Simulation summary

r2SCAN+rVV10 gives a single Cl adatom on bare wurtzite ZnO(10-10) (remark: not checked against measurements; may depend on the cell and k-mesh) an adsorption energy from the free atom (negative if bound) of -2.124 eV.
RPBE on rescaled PBEsol geometries predicts that the (11 -1 1) surface plane of cubic platinum (Pt) in Fm-3m (off-cut from (100), not reconstructed) (remark: not checked against measurements) has a surface energy of 1.6 J/m².
DFT (PBEsol) predicts that the band of the Si-O stretch of OH bonded to Si (3 modes per cell) at the reacting site before the step O-H* + O-Hf(OH)3* → (O)2Hf(OH)2* + H2O (earlier: HfCl4 binds at O-H and loses Cl as HCl, then H2O replaces the grafted group's Cl with OH, releasing HCl (three times)) on OH-terminated amorphous SiO$_2$ (4.1 OH nm⁻²) (computational cell 1.5 nm² in area) (remark: such values missed their lab check in r2SCAN+rVV10; one small patch, and a learned potential made the glass) has a harmonic wavenumber (intensity-weighted mean) of 962 cm-1.
r2SCAN meta-GGA predicts that terbium-doped ZrO$_2$ in the polar Pca2_1 phase, Tb on 6.25% of cation sites with compensating V_O on 1.56% of O sites (σ = 0, one Zr$_{30}$Tb$_2$O$_{63}$ SQS supercell, coherent polarization reversal with polar/spacer layer exchange) (remark: the same calculation in r2SCAN+rVV10 missed its lab check; real films switch at far lower fields) has an intrinsic coercive field from the path's steepest slope (forward) of 5.3 MV/cm and an intrinsic coercive field from the path's steepest slope (backward) of 5.1 MV/cm.
harmonic transition-state theory on r2SCAN+rVV10//rev-vdW-DF2 predicts that the elementary step Ti(C$_6$H$_6$)* → Ti* + C$_6$H$_6$* on the Si/Ti-terminated Ti$_5$Si$_3$(0001) slab (remark: the same calculation in rev-vdW-DF2 missed its lab check on barriers; run without spin, with rev-vdW-DF2's change with spin added; the program warned about an electronic state) has a log10 of the forward rate constant in s⁻¹ (200 °C) of 1.2, a log10 of the forward rate constant in s⁻¹ (300 °C) of 3.3, a log10 of the forward rate constant in s⁻¹ (400 °C) of 4.7 and a log10 of the backward rate constant in s⁻¹ (300 °C, per site at unit coverages) of 7.4.
LAK on r2SCAN geometries predicts that a Ga atom (bonded to 4 O; 3.76 Å from the defect) at an O vacancy holding one H (charge +1; as H on metal; the missing O was bonded to 1 Ga and 3 Zn; nearest metals Ga at 1.8 Å, Zn at 2.1 Å, Zn at 2.6 Å, Zn at 2.8 Å and Ga at 3.2 Å) in amorphous GaZnO_x (Ga/Zn = 1/5) (remark: such values missed their lab check; a learned potential made the glass; the sign means little, as η is near 1) has a quadrupole coupling C_Q of ⁷¹Ga of 9.1 MHz.
r2SCAN meta-GGA predicts that a Zn atom (bonded to 3 O; to 4 O without the defect; 1.71 Å from the defect) at an O vacancy (charge 0; the missing O was bonded to 2 In and 1 Zn; nearest metals Zn at 1.7 Å, In at 2.1 Å, In at 2.5 Å, Zn at 2.7 Å and In at 3.0 Å) in amorphous InZnO_x (In/Zn = 5/1) (remark: such values missed their lab check; a learned potential made the glass; it may ionize in a larger cell; the sign means little, as η is near 1) has a quadrupole coupling C_Q of ⁶⁷Zn of -8.9 MHz and a field-gradient asymmetry η of 0.94.
HSE06 on r2SCAN geometries gives an O atom (bonded to 2 Ga and 1 Zn at 1.84 to 1.92 Å) in amorphous GaZnO_x (Ga/Zn = 5/1) (quenched sample no. 5, free of defects) (remark: such values missed their lab check; a learned potential made the glass) a quadrupole coupling C_Q of ¹⁷O of 4.89 MHz.
r2SCAN+rVV10 predicts that octafluorocyclobutane adsorbed on fluorinated anatase TiO2(101), with 5.2 terminal F and 5.2 bridging F per nm² (coverage 0.86 per nm², intact) (remark: not checked against measurements) has an adsorption energy (negative if bound) of -0.39 eV.
HSE06 on r2SCAN geometries gives a Zn atom (bonded to 4 O at 1.94 to 2.01 Å) in amorphous phase of In-Ga-Zn-O with 2:3:1 cation stoichiometry (quenched sample no. 8, free of defects) (remark: such values missed their lab check; a learned potential made the glass) a quadrupole coupling C_Q of ⁶⁷Zn of 15.4 MHz.
rev-vdW-DF2 predicts that the Langmuir–Hinshelwood reaction between Si$_3$H$_8$* and I* giving SiH$_3$SiH$_2$SiH$_2$* and HI* on Si-terminated HfSi(210) (axis convention b < c < a) (remark: not checked against measurements; an adsorbate has partly split) has a reaction energy (each species adsorbed separately) of 1.05 eV.
HSE06 on r2SCAN geometries predicts that an O atom (bonded to 1 In and 2 Ga at 1.84 to 2.18 Å) in amorphous InGaO_x (In/Ga = 1/5) (quenched sample no. 3, free of defects) (remark: such values missed their lab check; a learned potential made the glass) has a quadrupole coupling C_Q of ¹⁷O of -5.71 MHz.
CCSD(T) with measured sublimation enthalpies and rev-vdW-DF2's formation energy of the solid gives the reaction 3/2 ScCp2Cl(g) + SiH4(g) → ScSi(s) + 1/2 ScCl3(g) + 3 CpH(g) + 1/2 H2(g) a reaction enthalpy at 298 K of 2.82 eV.
DFT (PBEsol) gives the band of the bend of OH bonded to two Al (the 2nd highest in wavenumber of 4 such; 2 modes per cell) at the reacting site before the step Ru(chd)(CO)3 → Ru(chd)(CO)2* + CO (chd = 1,3-cyclohexadiene) on hydroxylated alpha-Al$_2$O$_3$ (0001) carrying 15.3 × 10¹⁴ bridging OH/cm² (computational cell 1.4 nm² in area) (remark: such values missed their lab check in r2SCAN+rVV10) a harmonic wavenumber (intensity-weighted mean) of 894 cm-1.
r2SCAN+rVV10 predicts that an N atom (in C6H18N3Sn; bonded to 2 C and Sn, and to Ta of the surface; one of 2 alike) of reacted Sn(NMe2)4 (split into C6H18N3Sn (on Ta) and C2H6N (on Ta)) on bare cubic TaN(100), distorted (coverage 0.65 per nm²) (remark: the thin slab distorts; the surface is metastable, as it has a lower form; other products may be lower) has a bond length N-C of 1.47 Å, a bond length N-Sn of 2.28 Å, a bond length N-Ta (to the surface) of 2.28 Å and a height above the adsorbate-free surface's top heavy atom of 1.7 Å.
HSE06 ΔSCF on r2SCAN geometries gives the O atom (of those within 4 Å) whose 1s level changes most at an O vacancy holding one H (charge -1; with two electrons trapped on metals) in amorphous phase of In-Ga-Zn-O with 4:1:1 cation stoichiometry (remark: not checked against measurements; a learned potential made the glass; without the cell's charged background, about 0.2 eV higher per unit of positive charge; most sites may ionize in a larger cell; some sites aren't minima in HSE06; some sites include a lasting rearrangement of the glass; most sites are probably less stable than at charge +1) a core-level O 1s binding-energy shift (relative to its element's mean in the defect-free film, mean over the 3 sites where it's bonded to 4 In) of -0.37 eV.
rev-vdW-DF2 predicts that subsurface interstitial H under the Al-terminated NiAl(100) surface (1.5 H atoms/nm², most stable site up to 2.15 Å deep) has a largest displacement of a host atom of 0.20 Å and a strain energy of the host lattice of 0.19 eV.
optB88-vdW//rev-vdW-DF2 gives SiH$_4$ adsorbed on the Mo(321) surface precovered with 10.8 × 10^14 F atoms/cm² (slab area 1.11 × 10⁻¹⁴ cm² per cell) (remark: the same calculation in rev-vdW-DF2 missed its lab check on clean surfaces; the layer rearranges into a higher form than its reference, and a lower one may exist; an adsorbed state may be short-lived; it may split as it lands) an adsorption energy (negative if bound) of -0.55 eV.
RPBE on rescaled rev-vdW-DF2 geometries predicts that Mg in place of one Mo atom 2.4 Å below the Si-terminated hexagonal MoSi2(10-11) surface (remark: the same calculation in rev-vdW-DF2 missed its lab check on pure metals; metastable, as a structure with a displaced host atom lies lower) has a substitution energy (Mg taken from solid Mg, Mo returned to solid Mo) of 2.43 eV and a segregation energy (from the like site 4.6 Å deep, negative if this site is favored) of -0.21 eV.
TASK on r2SCAN geometries predicts that monoclinic Ga2O3 (β phase, C2/m) with a substitutional Tl density of 6.3×10²⁰/cm³ (1.67% of the Ga lattice sites) (periodic array of neutral dopants, site beside 6 O, at the undoped r2SCAN lattice, site symmetry m, no spin-orbit coupling) (remark: not checked against measurements; another form is close in energy, and other methods may prefer it) has a band velocity relative to the undoped band's (corrected for the array's band folding, conduction band, at the level that one electron per dopant would reach) of 0.79, a spectral weight kept by the unfolded band (conduction band, at the level that one electron per dopant would reach) of 57 %, a share of the band on Tl (conduction band, at the level that one electron per dopant would reach) of 26 % and a share of the band on the replaced atom before doping (conduction band, at the level that one electron per dopant would reach) of 0.9 %.
LAK on r2SCAN geometries gives an O atom (bonded to 3 In and 1 Zn; 2.71 Å from the defect) at an O vacancy holding one H (charge -1; as H on metal; the missing O was bonded to 2 In, 1 Ga and 1 Zn; nearest metals Zn at 2.0 Å, Ga at 2.1 Å, In at 2.3 Å, In at 2.5 Å and In at 3.2 Å) in amorphous In-Ga-Zn oxide (In:Ga:Zn = 3:1:1) (remark: such values missed their lab check; a learned potential made the glass; it may ionize in a larger cell; metals trap two of the electrons, and in HSE06 such forms are almost never as stable as charge +1) a quadrupole coupling C_Q of ¹⁷O of 2.90 MHz.
DFT (PBEsol) predicts that perovskite CaTiO$_3$ with 2 Gd substituting for Ca and 1 Ca vacancy per 8 formula units (Pm-symmetry configuration, lowest in energy of those found, stress σ = 0, pseudocubic directions with c ≥ b ≥ a) (remark: not checked against measurements; the perovskite cell's tilts and polarity may come from its cation order) has a mean bond angle at the anions that join octahedra of 152.7 degrees and a largest deviation of a cell angle from 90° of 1.3 degrees.
r2SCAN meta-GGA gives an O atom (bonded to 3 In and 1 Zn; 3.71 Å from the defect) at interstitial H (charge -1; as a hydroxyl; nearest metals In at 2.6 Å, Ga at 2.6 Å, In at 2.6 Å, In at 2.6 Å and Ga at 2.9 Å) in amorphous phase of In-Ga-Zn-O with 3:2:1 cation stoichiometry (remark: such values missed their lab check; a learned potential made the glass; it may ionize in a larger cell; metals trap two of the electrons, and in HSE06 such forms are almost never as stable as charge +1) a quadrupole coupling C_Q of ¹⁷O of -1.18 MHz and a field-gradient asymmetry η of 0.55.
HSE06 ΔSCF on r2SCAN+rVV10 geometries predicts that a C atom (in C5H7O2, which has no bond to the surface; bonded to O and 2 C; one of 2 alike) of reacted acetylacetone (enol) (split into C5H7O2 (with no bond to the surface) and H (on N)) on GaN(10-10) with 1 ML of NH$_2$ on Ga and 1 ML of H on N (1 ML = one per top-layer atom of that element) (surface coverage 1.01 nm⁻²) (remark: its lab check passed, but had no case like this; other products may be lower) has a core-level C 1s binding energy (from the vacuum level of the adsorbate-free surface, calibrated to one measured line) of 291.00 eV.